First-principles data

- clinopyroxene CaCoSi2O6, transition: Néel: r2SCAN+U fit to orders, Monte Carlo Néel temperature from energy mapping 16 K